Computed values

tetragonal K2Mg2SbBi in No. 119; GGA-PBEsol (remark: doubtful: two programs disagree under PBEsol); directionally averaged hole effective mass (harmonic mean): 0.480 m₀
monoclinic ordered Cd0.6Zn0.4Se0.6Te0.4 in No. 8, uniaxial ε_[100] = -2.25%, ε⊥ = 0; HSE; computed direct gap Eg,dir: 1.460 eV